DFT results

[r²SCAN+rVV10] SnSiS3 [P21/c, no. 14], recoil-free γ-ray resonance absorption by tin-119: Sn isomer shift δ (vs. CaSnO3 or SnO2) = 3.67 mm/s, quadrupolar splitting for Sn = 1.14 mm/s, principal EFG component Vzz at the Sn site = -13.8 ×10²¹ V/m², electric field gradient asymmetry η at the tin nucleus = 0.06